Compound; Space group; experiment; Theory; Result
La5CuSb3; P63/mcm; -; PBEsol; "calculated density 7.22 g/cc; decomposition energy (negative if stable) 21 meV atom⁻¹; N(E_F) 1.16 per eV per atom"
Pd6Ba9O2; #148; -; r2SCAN; "calculated density 6.03 g/cc; decomposition energy (negative if stable) 50 meV atom⁻¹; cohesion energy 3.89 eV atom⁻¹; N(E_F) 0.63 per eV per atom"
AuRuTa2; #129; -; PBEsol; "calculated density 16.66 g/cc; decomposition energy (negative if stable) 43 meV atom⁻¹; N(E_F) 0.60 per eV per atom"
ordered Ta0.5Nb0.5C; #194; -; r2SCAN; "calculated density 10.57 g/cc; cohesion energy 7.74 eV atom⁻¹; N(E_F) 0.346 per eV per atom"
HfNbSi; I4/mmm; -; r2SCAN; "calculated density 9.36 g/cc; decomposition energy (negative if stable) 30 meV atom⁻¹; cohesion energy 6.56 eV atom⁻¹; N(E_F) 0.45 per eV per atom"
V2CH2; #12; -; r2SCAN; "calculated density 4.05 g/cc; cohesion energy 4.61 eV atom⁻¹; N(E_F) 0.543 per eV per atom"
Sn4In2CuCo; #12; -; r2SCAN; "calculated density 8.02 g/cc; decomposition energy (negative if stable) 108 meV atom⁻¹; cohesion energy 3.23 eV atom⁻¹; N(E_F) 0.43 per eV per atom"
scheelite-type BaWO4; I41/a; density 6.4 g/cm³ (tetragonal); r2SCAN+rVV10; "calculated density 6.44 g/cc; decomposition energy (negative if stable) -64 meV atom⁻¹; cohesion energy 6.55 eV atom⁻¹"